crystal, space group, theory, volume [Å³/atom]
TlSO2Br, Pmmn, r²SCAN+rVV10, 22.6